trigonal As8Ga9N in P31m was studied in HISS, where its computed largest energy gap near the Fermi level equals 0.706 eV and its computed energy gap between occupied and unoccupied states equals 0.706 eV. The (100) surface plane of tetragonal AgAl2CuTe4 in I-42m (film thickness 6.1 Å) was studied in N12, where its CBM depth below vacuum equals 3.9 eV. An Al-on-Ge substitution (Al_{Ge}) (4-fold site) in a sheet of Ge2Te3 (25% Al substitution) was studied in rSCAN, where its work function equals 5.2 eV. Within r²SCAN+D3(BJ), a freestanding sheet of orthorhombic ClOSc in Pmmn (2 layers thick) is found to have a CBM depth below vacuum of 3.9 eV. A neutral missing Hf atom (V_{Hf}) (6-fold site) in monoclinic Hf10PtSb5 in C2 (32-site supercell, all Δμ = 0 relative to the elemental phases) was studied in r2SCAN, where its defect formation energy equals 1.6 eV. When bulk Cu3Sn (phase not stated) is measured, the band gap is 0 eV (a metal, no gap). Within HSE06, the (11-20) surface plane of hexagonal Cu3Sn in P63/mmc (film thickness 11.0 Å) is found to have a computed Eg of 0.0 eV. Within PET-OMat-S (machine-learned potential), a Pb-on-Al substitution (Pb_{Al}) in monoclinic Al2B5N7 in C2 (substitution level 1/6) is found to have a substitution energy of 8.3 eV. Within PBEsol, the (110) surface plane of tetragonal IrNb8 in I4/mmm (film thickness 20.5 Å) is found to have a work function of 4.6 eV. A neutral Sn-on-Zn antisite in SnZnSe2 in Pmmn (32-atom cell, from the pure elements) was studied in HSE06 (remark: doubtful: it includes the strain energy of another functional's geometry), where its defect formation energy equals 1.7 eV. cubic CaF6Mn in Fm-3m was studied in PBEsol+SOC, where its maximum atom-resolved spin moment equals 2.670 μB and its maximum absolute site-resolved orbital moment m_orb equals 0.025 μB. Measurements on BeSe (adamantine, F-43m) find a band gap of 4.3 eV (300 K). Within r²SCAN+rVV10, BeSe in P-3m1 is found to have a computed largest energy gap near the Fermi level of 3.384 eV and a computed energy gap between occupied and unoccupied states of 3.384 eV. Within MACE-MPA-0 (machine-learned potential), tetragonal In2SbSe in P4/mmm is found to have a Hill shear modulus of 21.79 GPa, a Hill Young's modulus EH of 56.48 GPa, a stiffness matrix element C11 of 68.12 GPa, a stiffness matrix element C12 of 42.33 GPa, a stiffness matrix element C13 of 23.81 GPa and a stiffness matrix element C33 of 99.94 GPa.